First-principles data

[DFT-r2SCAN] tetragonal SrAgF₄ in No. 140: Pugh ratio (K/G) = 2.52, speed of sound (longitudinal) = 4.59 km s⁻¹, vt = 2.34 km s⁻¹, mean sound speed = 2.62 km s⁻¹, Debye temperature (ΘD) = 314 K, minimum lattice thermal conductivity κ_min = 0.83 W/(m·K)
[DFT-r2SCAN] monoclinic C₇H₄Cl₄FGaO in No. 11: r2SCAN gap without SOC = 3.00 eV
[DFT-r2SCAN] orthorhombic YGaSi in No. 74: C_abs/V of a small sphere in water (400–700 nm) = 15 μm²/μm³, C_abs/V of a small sphere in water (700–1350 nm) = 4.2 μm²/μm³
[DFT-r2SCAN] hexagonal Re₂N in No. 194: 5d-projected electron count per Re site in the occupied bands = 5.6, band center ε_5d − EF of occupied Re states = -4.46 eV, 2p-projected electron count per N site in the occupied bands = 4.1, band center ε_2p − EF of occupied N states = -7.13 eV
[DFT-r2SCAN] orthorhombic Ca₂Ni₂Si in No. 43: real relative permittivity (n² − k²) at 633 nm = -1.9, imaginary part of the dielectric constant at a wavelength of 633 nm = 14
[DFT-r2SCAN] tetragonal germanium monoarsenide: As quadrupolar coupling constant CQ (absolute value) = 36.3 MHz, highest pure quadrupole resonance frequency of arsenic = 18.2 MHz
[r2SCAN+U] rhombohedral CsTl₂UCl₆ in No. 146: U-site μ_spin magnitude (incl. SOC) = 2.61 Bohr magnetons, net spin magnetic moment including spin–orbit interaction = 2.90 μB per formula unit
[DFT-r2SCAN] cubic InHfF₆ in No. 225: total magnetic moment per atom = 0.0 μ_B/atom
[DFT-r2SCAN] Zr2TaRh3 in Immm: single-crystal elastic constant C11 = 253 GPa, single-crystal elastic constant C12 = 178 GPa, single-crystal elastic constant C13 = 137 GPa, single-crystal elastic constant C22 = 273 GPa, single-crystal elastic constant C23 = 154 GPa, single-crystal elastic constant C33 = 278 GPa
[DFT-r2SCAN] tetragonal Sr₂Pt₄AlSi₃ in No. 115: 5d-projected electron count per Pt site in the occupied bands = 9.1, band center ε_5d − EF of occupied Pt states = -4.03 eV, 3p-projected electron count per Al site in the occupied bands = 2.2, band center ε_3p − EF of occupied Al states = -3.62 eV, 3p-projected electron count per Si site in the occupied bands = 3.0, band center ε_3p − EF of occupied Si states = -3.79 eV
[r2SCAN+rVV10] monoclinic Cs₃RuCl₆ in No. 12: electron effective mass mn* (density of states) = 6.9 m_0, Nc at room temperature = 4.6e+20 cm^-3, separation between the lowest conduction band and the next one of the same spin = 1.47 eV, energy separation to the opposite-spin conduction band minimum = 1.24 eV, hole effective mass mh* = 11 m_0, valence-band density-of-states effective mass = 8.6 m_0
[DFT-r2SCAN] Zr3RhC in Cmcm: electronic DOS at the Fermi energy = 0.91 per eV per atom
[DFT-r2SCAN] monoclinic Ta₃WMo in No. 12: C_abs/V of a small sphere in water (400–700 nm) = 12 μm²/μm³, C_abs/V of a small sphere in water (700–1350 nm) = 5.0 μm²/μm³
[r2SCAN+U] TlFeSbF6 in P1: volume = 17 Å³/atom
[DFT-r2SCAN] Ti6Pt7Al16 in Fm-3m: shear modulus G = 75.2 GPa, modulus of elasticity = 194 GPa, ν = 0.29, mass density = 7.70 g cm⁻³, inverse volume compressibility = 153 GPa, universal anisotropy factor AU = 0.40
[DFT-r2SCAN] hexagonal V₃AsTe₃ in No. 176: hole effective mass mh* in the (001) plane = 1.1 m_0, c-axis hole effective mass = 1.6 m_0
[DFT-r2SCAN] orthorhombic Ba₂Ag₃Al₅ in No. 72: unscreened Drude plasma frequency ħω_p = 3.27 eV, lowest principal unscreened plasma frequency = 2.82 eV, lowest plasmon energy = 11.15 eV, LSPR quality factor −ε′/ε″ (λ = 633 nm) = 0.53, solar absorptance αs (opaque) = 37 %, visible light transmission (VLT) through a 10 nm film = 35 %
[DFT-r2SCAN] orthorhombic Rb₂BaNpO₅ in No. 71: volume = 19 Å³/atom
[r2SCAN+U] orthorhombic Fr₂RbCoF₆ in No. 71: Bader partial charge averaged over Fr sites = 0.94 e, Bader partial charge averaged over Rb sites = 0.90 e, Bader partial charge averaged over Co sites = 1.99 e, Bader partial charge averaged over F sites = -0.79 e
[DFT-r2SCAN] monoclinic Na₄Ga₂S₅ in No. 14: nearest-neighbour bond length d(Ga–S) = 2.21 Å, nearest-neighbour bond length d(Na–S) = 2.72 Å
[DFT-r2SCAN] triclinic BaAgW₂O₈ in No. 2: conduction-band effective mass at 2° to the b direction = 1.4 m_0, electron eff. mass (18° off the (100) normal) = 10 m_0
[r2SCAN+rVV10 shifted to the HSE06 gap] Cs2PdBrCl5 in I4mm: calculated absorption edge offset above Eg = 0.59 eV, direct absorption edge (α = 10 μm⁻¹) = 2.81 eV, optical absorption coefficient for vertical transitions at a wavelength of 589 nm = 0.00 per μm, ideal solar conversion efficiency of a 0.5 micron thick PV cell without phonon-assisted absorption = 9.4 %
[DFT-r2SCAN] CsKSnF6 in P312: hole effective mass mh* in the (001) plane = 41 m_0, c-axis hole effective mass = 25 m_0
[DFT-r2SCAN] hexagonal Th₂CuSi₃ in No. 187: Th 6d projected DOS at the Fermi level (states/eV per Th atom) = 0.41, Th 5f projected DOS at the Fermi level (states/eV per Th atom) = 0.29, Cu 3d projected DOS at the Fermi level (states/eV per Cu atom) = 0.047, Si 3p projected DOS at the Fermi level (states/eV per Si atom) = 0.14